DFT results

Mo3Si (Pm-3n), Co on Mo's site | PBEsol (remark: not checked against measurements; it's magnetic in only some functionals) | formation energy relative to that of Co's most stable site (extreme Mo-rich limit, where a native defect costs no energy): 2.05 eV | formation energy relative to that of Co's most stable site (extreme Si-rich limit, where a native defect costs no energy): 0.00 eV | formation energy relative to that of Co's most stable site (chemical potentials midway between their two extremes): 0.19 eV
cubic NiSi₂ (Fm3̄m), interstitial cobalt | RPBE (remark: not checked against measurements; the real crystal may never be dilute in its defects) | formation energy relative to that of Co's most stable site (extreme Ni-rich limit, where a native defect costs no energy): 1.94 eV | formation energy relative to that of Co's most stable site (extreme Si-rich limit, where a native defect costs no energy): 3.26 eV | formation energy relative to that of Co's most stable site (chemical potentials midway between their two extremes): 2.60 eV